First-principles data

amorphous InGaZnO4 (cooled at 270 K/ps), Zn atom (bonded to 4 O; 2.97 Å from the defect) at interstitial H (charge -1; as a hydroxyl; nearest metals Zn at 2.5 Å, Ga at 2.8 Å, In at 2.9 Å, Zn at 3.0 Å and Ga at 3.1 Å) by r2SCAN (remark: such values missed their lab check; a learned potential made the glass; metals trap two of the electrons, and in HSE06 such forms are almost never as stable as charge +1; includes a lasting rearrangement of the glass) → ⁶⁷Zn quadrupolar coupling constant C_Q 21.9 MHz, quadrupolar asymmetry parameter ηQ 0.82